{"formula": "TaMnIr2", "sg": "P4/mmm", "case": "Pb substituting for Ta, 1 in 8", "xc": "r2SCAN meta-GGA", "remark": "doubtful: it includes the strain energy of another functional's geometry", "substitution energy [eV]": 2.7}
{"formula": "Hf8C5N3", "sg": "R-3m", "case": "neutral nitrogen-site vacancy, 32-atom supercell, referenced to the pure elements", "xc": "r2SCAN meta-GGA", "remark": "doubtful", "formation energy [eV]": 3.8}
{"formula": "MnSn2O2Cl2", "sg": "C2/m", "case": "free-standing 2D crystal, thickness of 2 layers", "xc": "r2SCAN meta-GGA", "remark": "not the ground state", "electron affinity [eV]": 3.4}
{"formula": "InGa3Sb4", "sg": "Pmm2", "case": "neutral In-on-Ga antisite (site 1 of 2), 32-atom cell", "xc": "SCAN+rVV10", "remark": "doubtful: the k-points may have missed a band edge, or a crossing of bands", "calculated gap between filled and empty levels [eV]": 0.026}
{"formula": "Y2ZnAl", "sg": "P4/mmm", "case": "(110) face, 10.0 Å slab", "xc": "r²SCAN+SOC", "density of states within about 0.2 eV of the Fermi level [states/eV per atom]": 0.848}
{"formula": "Ca5Zn2Al", "sg": "Fmmm", "xc": "DFT-LDA", "density of states within about 0.4 eV of the Fermi level [states/eV per atom]": 0.898}
{"formula": "Ag2MnI4", "sg": "P-42m", "case": "Ga substituting for Mn, 1 in 4", "xc": "r²SCAN+D3(BJ)", "substitution energy [eV]": 1.8}
{"formula": "brownmillerite-type Ca2Al2O5", "case": "substitutional tantalum impurity at the aluminum site (4-fold site), 1 out of 8", "xc": "DFT (PBEsol)", "substitution energy [eV]": 3.7}
{"formula": "VTeSe4", "sg": "C2/m", "case": "sheet, 4 layers", "xc": "rVV10", "magnetic moment [μB per atom]": 0.2}
{"formula": "Ti2V2GaS8", "sg": "Imm2", "xc": "HISS", "largest spin moment on one atom [μB]": 2.103}
{"formula": "Zr9Mo4O3", "sg": "P63/mmc", "case": "Ta substituting for Zr (14-fold site), 1 in 18", "xc": "WC", "remark": "doubtful: it includes the strain energy of another functional's geometry", "substitution energy [eV]": 0.7}
{"formula": "Fe3AlSi2", "sg": "P4/mmm", "case": "Co substituting for Fe (next to 4 Al, 6 Fe and 4 Si), 1 in 12", "xc": "HSE06 hybrid DFT", "density of states within about 0.4 eV of the Fermi level [states/eV per atom]": 0.156}
{"formula": "Mg4ZnCdO6", "sg": "C2", "xc": "MACE-MPA-0 (machine-learned potential)", "shear modulus (Hill average) [GPa]": 80.01, "Young's modulus (Hill average) [GPa]": 202.9, "highest zone-centre vibration of the computed cell [cm⁻¹]": 534.2, "energy of mixing from Mg2ZnO3 and Mg2CdO3 in the C2/c structure [meV/atom]": 8.661, "Poisson's ratio (Hill average)": 0.268, "longitudinal speed of sound in a polycrystal [km/s]": 7.159}
{"formula": "TaSnPtS6", "sg": "Cm", "xc": "r2SCAN meta-GGA", "density of states within about 0.2 eV of the Fermi level [states/eV per atom]": 0.405}
{"formula": "Ga5Al3As6Sb2", "sg": "Pm", "case": "neutral gallium antisite on the antimony site (next to 1 Al and 3 Ga), 32-atom supercell, referenced to the pure elements", "xc": "DFT (PBEsol)", "remark": "doubtful", "formation energy [eV]": 1.2}
{"formula": "Ca3Pt4Si2", "sg": "C2/m", "case": "Ga substituting for Si, 1 in 6", "xc": "DFT (PBEsol)", "substitution energy [eV]": 0.4}